Calculated properties

PtSiGe (Pmn21) by WC (remark: doubtful: it includes the strain energy of another functional's geometry) → alloy formation enthalpy from the Pnnm parent compounds PtGe2 and PtSi2 -3.779 meV per atom